Relaxed structures from a DFT study of the gas-phase protolysis SiHI2OH + H2O → SiI2(OH)2 + H2

They can include metastable forms and fragments. Learned potentials proposed many of the starting structures.

A free molecule (2 H, 2 I, 1 O and 1 Si atoms, singlet), relaxed in ωB97X-D3(BJ):
6
pbc="F F F"
O -0.948 1.013 0.187
H -1.311 0.895 1.072
Si 0.196 -0.029 -0.327
H 0.567 0.38 -1.689
I 2.136 0.035 1.106
I -0.639 -2.293 -0.35

A free molecule (2 H, 2 I, 2 O and 1 Si atoms, singlet), relaxed in ωB97X-D3(BJ):
7
pbc="F F F"
O 0.329 0.611 1.435
H 0.987 0.177 1.988
Si 0.011 -0.042 -0.015
O -0.778 1.113 -0.838
H -1.257 0.851 -1.631
I -1.36 -2.022 0.166
I 2.067 -0.688 -1.106
